compound & space group & case & theory & remark & result \\
\hline
amorphous InGaZnO$_4$ with a low mass density of 5.53 g cm⁻³ & - & H atom (of a hydroxyl; nearest O at 0.974 and 1.94 Å; its O has In at 2.10 Å (which has 6 O), In at 2.23 Å (4 O)) at interstitial H (charge -1; as a hydroxyl; nearest metals In at 2.6 Å, In at 2.7 Å, In at 2.9 Å, Ga at 3.1 Å and In at 3.3 Å) & HSE06 on r2SCAN geometries & such values missed their lab check, which had only other elements; a learned potential made the glass; metals trap two of the electrons, and in HSE06 such forms are almost never as stable as charge +1 & ²H quadrupole coupling constant C_Q 0.270 MHz; electric field gradient asymmetry parameter 0.05 \\
dissociation of adsorbed MoOBr$_4$ into MoBr$_4$* and O* on Si-terminated Mo$_3$Si(110) & - & - & r2SCAN+rVV10//rev-vdW-DF2 & the same calculation in rev-vdW-DF2 missed its lab check & barrier height from the adsorbed reactant to the transition state 0.47 eV; E$_{TS}$ − E(gas-phase reactant) -3.53 eV \\
gaseous Si(vinyl)Cl2⁺ & - & singlet, cation of: dichloro(vinyl)silicon & ωB97X-D3(BJ) & - & center–ligand internuclear distance R(Si–C) 1.787 Å; center–ligand internuclear distance R(Si–Cl) 1.959 Å; angle between the Si–C and Si–Cl bonds 121 degrees; θ(Cl–Si–Cl) 117 degrees \\
Al$_{0.83}$Sc$_{0.17}$N in the flat-layer P6_3/mmc-type hexagonal structure (planarity imposed), 4.17% of cation sites occupied by Gd & - & zero pressure, one Al$_{38}$Sc$_8$Gd$_2$N$_{48}$ SQS & HSE06 on r2SCAN+rVV10 geometries & not checked against measurements; 4f levels left out & valence-band maximum relative to that of the wurtzite phase, aligned at the anions 1.30 eV; CBO with respect to the wurtzite phase (anion-aligned, positive if higher than in wurtzite) -0.27 eV \\
adsorbed F$_2$ on bare Rh(111) & - & coverage 1.01 per nm², reacted: split into 2 × F (on Rh), 1 F-F bond opened & vdW-DF2 & the same calculation in r2SCAN+rVV10 missed its lab check & adsorption energy with surface reaction, referenced to the gas-phase molecule (exothermic negative) -5.28 eV \\
InAl$_7$N$_8$ & Cm, No. 8 & point defect P$_{i}$, alloy with an ordered atomic arrangement & r2SCAN with HSE06 band edges & a lower state may be missing; the guest may have taken a host atom's site & most positive stable charge state 5 e \\
COOH* dissociation to CO$_2$* + H* over ε-TaN(10$\bar{1}$1) with N termination & - & - & RPBE//rev-vdW-DF2 & - & barrier height from the adsorbed reactant to the transition state 0.49 eV \\
zincblende carborundum & - & point defect Zn$_{C}$, charge state +1, 3 unpaired electrons, free-carrier scattering neglected, defect concentration 1 × 10²⁰ cm⁻³ & r2SCAN + T-matrix and Boltzmann transport & this method missed its lab check on dopants that give free carriers; leaves out scattering by the defect's spin or reorientation & average phonon-defect scattering rate at 2 THz due to the mass difference only 0.27 ns⁻¹; average phonon-defect scattering rate at 3 THz due to the mass difference only 1.7 ns⁻¹; average phonon-defect scattering rate at 4 THz due to the mass difference only 7.8 ns⁻¹; average phonon-defect scattering rate at 6 THz due to the mass difference only 120 ns⁻¹; average phonon-defect scattering rate at 8 THz due to the mass difference only 120 ns⁻¹; average phonon-defect scattering rate at 12 THz due to the mass difference only 54 ns⁻¹ \\
gas-phase dissociation SiMe(NH2)2 → SiMe(NH2) + NH2 & - & - & PBE0-D3(BJ)//ωB97X-D3(BJ) & not checked against measurements & D_0 2.88 eV \\
oxygen monovacancy in the near-interface region of HfO$_2$/SiO$_2$ on (001) Si$_{0.75}$Ge$_{0.25}$ under Si-matched in-plane strain & - & 0.7 Å into the amorphous SiO2 from interface 1, the upper (001) face of Si0.75Ge0.25 against SiO2, total charge 0, reaction: Si-Si + H2 → Si-H + H-Si & HISS & one path at one site in one model; the reactants have a lower arrangement; not checked against measurements & ΔE‡ (forward) 1.32 eV; reaction energy, ΔE -1.35 eV \\
one adsorbed N atom on an Cu(111) substrate & - & - & DFT-PBEsol & not checked against measurements & adatom adsorption energy E$_{ads}$ (gas-phase atom as zero, negative if bound) -4.120 eV \\
the second intermediate in the aqueous cleavage of the Si-O bond of Si(OSiH3)2F-OSiH3 (a cluster model of SiO2) by water (helped by H3PO4) & - & 3 further explicit waters, etchant at 1 mol/L, associative path; at this point: adduct & ωB97M-V/SMD//B3LYP-D4 & - & Si–O(leaving group) Wiberg bond index 0.67; IAO charge on the central Si atom 1.90 e; leaving-oxygen IAO charge -1.01 e \\
gas-phase abstraction pathway from SiH$_2$Cl$_2$ + H to SiH$_2$Cl + HCl & - & - & ωB97X-D3(BJ) & - & entropy of reaction at 298 K and 1 bar 47.7 J/(mol K); zero-point energy difference (products minus reactants) 7.3 kJ/mol \\
diamond cubic elemental silicon & Fd$\bar{3}$m, No. 227 & point defect Pd$_{i}$ & DFT-HSE06 & - & shortest Pd–Si bond length, q = 0 2.44 Å \\
wurtzite AlN alloyed with Zn and Zr at 4.17% and 4.17% of the cation sites, respectively & - & zero pressure, one Al$_{44}$Zn$_2$Zr$_2$N$_{48}$ SQS & r2SCAN+rVV10 & - & low-frequency dielectric constant for E ⊥ c, clamped cell 8.26; static relative permittivity ε$_r$ along c at constant strain 10.06 \\
HfN & Fm-3m & randomly placed H atoms on N sites, 5.8 per 100 lattice sites, or 12% of the N sites & DFT-PBEsol & - & density 14.0 g/cm³; ΔV/V$_0$ vs. the defect-free crystal with equal site count (uncertainty ≥ 0.5 percentage points) -0.1 % \\